Calculated properties

According to PET-OMat-S+D3(BJ) (machine-learned potential), Ag2SiSeTe2 in Cmc2_1, no. 36 (+0.8% equibiaxial strain in (100)) has a volume of 28 Å³/atom.